With LDA, we obtain for monoclinic Ge$_4$SSe$_2$Te (Pm, monoclinic) (remark: doubtful) a CBM effective mass of 0.21 m0.

With r²SCAN, we obtain for trigonal Hf$_3$VC$_2$N$_2$ (P3m1, trigonal) (remark: doubtful: it includes the strain energy of another functional's geometry) a formation energy of -0.83 eV atom⁻¹.

With GGA-PBEsol, we obtain for monoclinic GaAl$_3$P$_2$As$_2$ (Pm, monoclinic) a V/N of 21.6 Å3/atom.

Calculations on tetragonal YSc$_2$InN$_4$ (I4/mmm, tetragonal) with LAK (remark: doubtful: it includes the strain energy of another functional's geometry) yield a formation energy of -1.43 eV atom⁻¹.